Calculated properties

## wurtzite AlSb (#186), (112̄0) biaxial strain, ε = -0.5%
HSE06 results
calculated smallest direct gap: 1.446 eV
measured: unstrained AlSb (F-43m): smallest direct gap 2.22 eV (300 K)